Task: estimate the DD-PBE0 on HSE06 geometries result for the Zn-Cl pair (Zn_{Al}–Cl_{O}) in corundum (Al2O3) (charge +1, spin 1/2, about C1 symmetry, nucleus: O with 3 Al at 1.87 to 2.03 Å, with the most spin).
Answer: isotropic ¹⁷O HFCC -59.1 MHz, ¹⁷O dipolar hyperfine coupling T (A∥ = a_iso + 2T) -122 MHz, quadrupolar coupling constant χ of oxygen-17 -12.9 MHz and spin density integrated over the atom's Voronoi cell 0.783 electrons

Task: estimate the PBEsol on HSE06 geometries result for Rh on the Hf site in monoclinic HfO2 (charge +2, spin 3/2, about C1 symmetry, nucleus: O with 1 Rh at 1.90 Å and 2 Hf at 2.11 to 2.17 Å, 1.9 Å from the atom with the most spin) (remark: a lower, rearranged state exists).
Answer: isotropic ¹⁷O HFCC -2.75 MHz, ¹⁷O dipolar hyperfine coupling T (A∥ = a_iso + 2T) -6.83 MHz, quadrupolar coupling constant χ of oxygen-17 -5.38 MHz and spin density integrated over the atom's Voronoi cell 0.181 electrons